DFT results

Within r2SCAN, tetragonal Ga2PSb (I-42d) is found to have an average Ga Bader charge of 0.64 e, an average Sb Bader charge of -0.41 e and an average P Bader charge of -0.88 e.
Within r2SCAN, B2 NiAl (Pm-3m) is found to have an average Ni Bader charge of -1.88 e and an average Al Bader charge of 1.88 e.
Within r2SCAN, RhPt2Zn (P4/mmm) is found to have an average Rh Bader charge of 0.00 e, an average Pt Bader charge of -0.37 e and an average Zn Bader charge of 0.74 e.
Within r2SCAN, cubic NNi6Pd2 (Fm-3m) is found to have an average Ni Bader charge of 0.32 e, an average Pd Bader charge of -0.38 e and an average N Bader charge of -1.15 e.
TlTiHF6 (P1) was studied in r2SCAN, where its average Tl Bader charge equals 0.95 e, its average Ti Bader charge equals 2.52 e, its average H Bader charge equals 0.74 e and its average F Bader charge equals -0.70 e.
monoclinic BaCd2K2O4 (C2/m) was studied in r2SCAN, where its average K Bader charge equals 0.82 e, its average Ba Bader charge equals 1.51 e, its average Cd Bader charge equals 1.04 e and its average O Bader charge equals -1.31 e.
Ca2Rh2In (C2/c) was studied in r2SCAN, where its average Ca Bader charge equals 1.34 e, its average Rh Bader charge equals -1.30 e and its average In Bader charge equals -0.08 e.
orthorhombic B4HfTa2 (Immm) was studied in r2SCAN, where its average Hf Bader charge equals 1.72 e, its average Ta Bader charge equals 1.15 e and its average B Bader charge equals -1.00 e.
Within r2SCAN+rVV10, RbBaBr3 (Pnma) is found to have an average Rb Bader charge of 0.85 e, an average Ba Bader charge of 1.55 e and an average Br Bader charge of -0.80 e.
Within r2SCAN+rVV10, monoclinic VC10O6N3H8 (C2) is found to have an average V Bader charge of 2.22 e, an average C Bader charge of 0.65 e, an average O Bader charge of -1.12 e, an average N Bader charge of -1.37 e and an average H Bader charge of 0.26 e.
monoclinic Bi2CeCs2S6 (C2/m) was studied in r2SCAN+rVV10, where its average Cs Bader charge equals 0.82 e, its average Ce Bader charge equals 1.96 e, its average Bi Bader charge equals 1.38 e and its average S Bader charge equals -1.06 e.
Sc6MgPt5 (Immm) was studied in r2SCAN, where its average Sc Bader charge equals 1.61 e, its average Mg Bader charge equals 1.40 e and its average Pt Bader charge equals -2.21 e.
Within r2SCAN+rVV10, Pb2AsAt (R-3m) is found to have an average Pb Bader charge of 0.72 e, an average As Bader charge of -0.95 e and an average At Bader charge of -0.48 e.
monoclinic AuRhSb4 (P21/c) was studied in r2SCAN, where its average Rh Bader charge equals -0.59 e, its average Au Bader charge equals -0.71 e and its average Sb Bader charge equals 0.33 e.
tetragonal DyFe4Ge2 (P42/mnm) was studied in r2SCAN, where its average Dy Bader charge equals 1.53 e, its average Fe Bader charge equals 0.07 e and its average Ge Bader charge equals -0.90 e.
orthorhombic FeMnSb (Pnma) was studied in r2SCAN, where its average Mn Bader charge equals 0.66 e, its average Fe Bader charge equals 0.01 e and its average Sb Bader charge equals -0.68 e.